Calculated properties

compound; case; theory; result
gaseous SiFClBr2⁺; doublet, cation of: dibromochlorofluorosilane; ωB97X-D3(BJ); "Hirshfeld spin population on the Cl atom 0.00; Hirshfeld spin population on each Br atom 0.50"
gaseous MoOCl(NEt2)⁺; doublet, cation of: chloro(diethylamido)oxomolybdenum; ωB97X-D3(BJ); "Hirshfeld spin population on the Cl atom 0.03; Hirshfeld spin population on the diethylamido ligand -0.06"